Calculated properties

Al₂Ca₂MgTl₄ in P1̄, No. 2, P1̄-type order, 33% pairs of dissimilar atoms | r²SCAN | computed electronic band gap 0.00 eV
Al₄GaSiY₂ in Amm2, No. 38, +1.5% biaxial (001) strain at constant perpendicular cell length | r²SCAN | computed electronic band gap 0.00 eV
CrMo₃V₈ in C2/m, No. 12, +0.5% biaxial strain parallel to (100) | HSE06 | computed electronic band gap 0.00 eV
CrTa₈ in I4/mmm, No. 139 | HSE06 | computed electronic band gap 0.00 eV